First-principles data

Calculations on O trapped at a vacancy of Si in Mo3Si (Pm-3n) (O next to 4 Mo, one Mo atom moved from its own site to a site of Si, including the vacancy's formation, O taken from H2O with release of H2, removed Si referred to the pure element) with r²SCAN (remark: not checked against measurements) yield an energy of solution ΔE_sol (ZPE not included) of 4.60 eV and a solution energy E_sol including zero-point energy of 4.38 eV.